First-principles data

Crystal, Space group, Case, Functional, Remark, Result
Mg10GeBi, C2, -, GGA-PBEsol, -, density of electronic states g(E) within roughly 0.4 eV on either side of the Fermi level 0.429 states/eV per atom
W2TiRuO8 (tungsten titanium ruthenium oxide), P2/m, "(001) biaxial strain, ε∥ = +3%, ε⊥ = 0", GGA-PBE, -, density of electronic states g(E) within roughly 0.4 eV on either side of the Fermi level 0.491 states/eV per atom; strain-induced change in total energy 26.04 meV per atom; direction-averaged in-plane stress σip (positive for tension) 12.14 GPa
HfNbTi2O8, C222, -, GGA-PBE, "doubtful: the average over energy may be far from the value at the Fermi level itself, and can even change the other way", density of electronic states g(E) within roughly 0.4 eV on either side of the Fermi level 0.347 states/eV per atom; spin polarization near the Fermi level 49.49 %
PtPd intermetallic, Fd-3m, -, DFT-LDA, doubtful, density of electronic states g(E) within roughly 0.4 eV on either side of the Fermi level 1.591 states/eV per atom
W8CoNiSi2 (tungsten cobalt nickel silicide), P422, -4.5% equibiaxial strain in (001), optB88-vdW, -, density of electronic states g(E) within roughly 0.4 eV on either side of the Fermi level 0.595 states/eV per atom
Hf2ZrVTe8 (hafnium zirconium vanadium telluride), P-3m1, -, vdW-DF-cx, -, density of electronic states g(E) within roughly 0.4 eV on either side of the Fermi level 0.448 states/eV per atom; spin polarization near the Fermi level 36.47 %; largest atomic spin magnetic moment 1.492 μB
ordered Sn0.25Si0.75, P3m1, under an applied pressure of 1.5 GPa, rev-vdW-DF2, -, density of electronic states g(E) within roughly 0.4 eV on either side of the Fermi level 0.160 states/eV per atom
LiYZn6P5 (lithium yttrium zinc phosphide), I4mm, under an applied pressure of 1.5 GPa, DFT-LDA, -, density of electronic states g(E) within roughly 0.4 eV on either side of the Fermi level 0.243 states/eV per atom